DFT results

Ga3Al2InN6 [P31m] by GGA-PBEsol => bulk elastic modulus 183 GPa
HfTa3Si4 [Pm] by PET-OMat-S (machine-learned potential) => bulk elastic modulus 190 GPa
AuBe [R$\bar{3}$m, No. 166] by GGA-PBE (remark: doubtful) => bulk elastic modulus 247 GPa
Sr2MgReO6 [Fm-3m] by MACE-MPA-0 (machine-learned potential) => bulk elastic modulus 126 GPa
ZrGeO4 [Cmmm] by GGA-PBEsol => bulk elastic modulus 218 GPa; vs measured: ZrGeO4 (I41/a): bulk modulus 238 GPa
B1 GaAs by r²SCAN => bulk elastic modulus 85 GPa; vs measured: GaAs (F-43m): bulk modulus 75.3 GPa (293 K)
YbZn2Sb2 [P-3m1] by PET-OMat-S (machine-learned potential) (remark: doubtful: it relaxed to a cell whose proportions differ from the given one's by over 8%) => bulk elastic modulus 57 GPa
Y4GaN5 [R-3m] by PET-MAD-S 1.6 (machine-learned potential) => bulk elastic modulus 158 GPa
BaZn$_2$Si$_2$ [Imm2, No. 44] by PET-MAD-S 1.6 (machine-learned potential) => bulk elastic modulus 59 GPa
perovskite YGaO$_3$ by MACE-MPA-0 (machine-learned potential) => bulk elastic modulus 178 GPa
CoPtCu6 [P-6m2] by PET-OMat-S (machine-learned potential) => bulk elastic modulus 153 GPa
Mg$_5$Se$_2$Te$_3$ [R3m, No. 160] by PET-MAD-S 1.6 (machine-learned potential) => bulk elastic modulus 39 GPa